Within PBEsol, BST50 (BaSrTi₂O₆) (Pm) (+1.6% biaxial (100) strain at constant perpendicular cell length) is found to have a strain energy E_s of 5.777 meV per atom and an average of the two in-plane principal stresses (tension taken as positive) of 4.819 GPa.
Within HSE06@PBE, Y₃CCl₅ (P6̄2m) is found to have a calculated minimum direct band gap of 1.958 eV.
Within PBEsol, gold dioxide (AuO₂) (P4₂/mnm) is found to have an atomic volume of 11.8 Å^3/atom.
Within PET-MAD-S 1.6 (machine-learned potential), YAlN2 (P4/mmm) is found to have an atomic volume of 12.1 Å^3/atom.